First-principles data

* tetragonal P42/nmc ZrO2 with Y and Nb substituting 3.12% and 3.12% of the cations, respectively, 0 GPa, Zr30YNbO64 quasirandom supercell, single configuration: DFT-PBEsol (remark: not checked against measurements) pseudocubic short-axis length 5.072 Å, length of the middle pseudocubic axis 5.077 Å, longest pseudocubic lattice constant 5.183 Å